First-principles data

- Ba15MgZr12Ti4O48 (Cm), (100)-oriented surface: r²SCAN surface energy 1.0 J/m2
- LaNi3B (lanthanum nickel boride) (Imma), (012)-oriented surface, no spin: r²SCAN surface energy 1.6 J/m2
- Lu2Cu2Sn intermetallic (P4/mbm), (100)-oriented surface: r²SCAN surface energy 1.4 J/m2
- Tb3NiSi2 (terbium nickel silicide) (Pnma), (102)-oriented surface: r²SCAN surface energy 1.3 J/m2